Computed values

MnY2O5 (C2/m); r2SCAN, from the elastic constants; polycrystalline P-wave velocity VP: 6.88 km s⁻¹; transverse elastic wave velocity vt of the polycrystalline material: 3.60 km s⁻¹; Debye characteristic temperature from elastic data: 506 K
MgGa2GeN4 (Pmn21); r2SCAN, from the elastic constants; polycrystalline P-wave velocity VP: 7.75 km s⁻¹; transverse elastic wave velocity vt of the polycrystalline material: 4.40 km s⁻¹; Debye characteristic temperature from elastic data: 644 K
P2O5 (C2/c); r2SCAN, from the elastic constants; polycrystalline P-wave velocity VP: 9.47 km s⁻¹; transverse elastic wave velocity vt of the polycrystalline material: 5.39 km s⁻¹; Debye characteristic temperature from elastic data: 827 K [experiment: P2O5 (amorphous): longitudinal speed of sound = 3936 m/s, or 3.936 km/s, Debye temperature = 307 K (from elastic constants)]
Zn7HgCs28P14 (R-3); r2SCAN, from the elastic constants; polycrystalline P-wave velocity VP: 2.47 km s⁻¹; transverse elastic wave velocity vt of the polycrystalline material: 1.31 km s⁻¹; Debye characteristic temperature from elastic data: 123 K